Hf<sub>2</sub>WMo<sub>3</sub>N<sub>6</sub> (space group P3m1) (-2.25% biaxial strain parallel to (0001), zero out-of-plane strain) was studied in PBEsol, where its density of states within about 0.4 eV of the Fermi energy equals 0.324 states/eV per atom, its strain energy per atom equals 26.63 meV per atom and its mean in-plane normal stress in the tension-positive convention equals -19.06 GPa.
Within PBEsol, MnFe2Co2 (space group Fmmm) (+2.25% biaxial strain in the (001) plane) is found to have an a of 2.819 angstrom, a cell parameter along the b axis of 4.068 angstrom, a unit-cell parameter c of 19.48 angstrom, a ρ of 8.459 g/cm3, a ⟨d<sub>NN</sub>⟩ of 2.401 angstrom and a d<sub>min</sub>(Fe–first shell) of 2.400 angstrom.
Ca<sub>3</sub>SeTe<sub>2</sub> (space group P-6m2) was studied in TASK, where its directionally averaged hole effective mass (harmonic mean) equals 0.510 m₀.
Fe<sub>2</sub>Ni (space group C2/m) (+1% biaxial strain parallel to (001), zero out-of-plane strain) was studied in PBEsol, where its density of states within about 0.2 eV of the Fermi energy equals 0.924 states/eV per atom, its DOS spin polarization near E<sub>F</sub> equals -20.40 %, its largest atomic spin magnetic moment equals 2.515 μ_B, its strain energy per atom equals 2.581 meV per atom and its mean in-plane normal stress in the tension-positive convention equals 3.663 GPa.